[r2SCAN+rVV10] V_O near the Si4O5N2/Si(001) interface, 4.7 Å into the amorphous Si4O5N2 from interface 1, total charge 0, reaction: among the atoms of Si-Si + a free H atom, a step that forms Si-H (remark: one path at one site in one model; a more direct path may be much lower; a doubtful saddle; no saddle lies above both ends; more than one step, with one saddle converged; not checked against measurements): reverse barrier = 2.95 eV
[HSE06 ΔSCF on r2SCAN+rVV10 geometries] p(2×2) asymmetric-dimer reconstruction of clean Si(100), S atom (bonded to H and C, and to Si of the surface) of intact adsorbed BuSH, at a coverage of 0.85/nm² (remark: not checked against measurements): core-level S 2p3/2 binding-energy shift (relative to S bonded to H and C in gaseous BuSH) = 0.38 eV